How well do first-principles methods describe CaCu (P21/m)?

Density
- calculated, DFT-r2SCAN: 3.65 g/cm³
- experiment: 3.53 g/cm³ (β, X-ray diffraction)